[r²SCAN] U-Pt compound UPt (space group Cmcm): DOS at the Fermi level = 1.17 per eV per atom
[r²SCAN] Sc-Zn-Ga compound ScZnGa (space group P63/mmc): DOS at the Fermi level = 0.61 per eV per atom
[r²SCAN] Sc2Gd2Ge2C (space group I4/mmm): DOS at the Fermi level = 0.069 per eV per atom
[r²SCAN] Zr-Co-Ni compound Zr6CoNi (space group I4/mmm): DOS at the Fermi level = 0.67 per eV per atom